DFT results

PdPaBr6 (space group C2/m); r²SCAN+rVV10; Bader partial charge averaged over Pd sites: 0.40 e; Bader partial charge averaged over Pa sites: 2.39 e; Bader partial charge averaged over Br sites: -0.46 e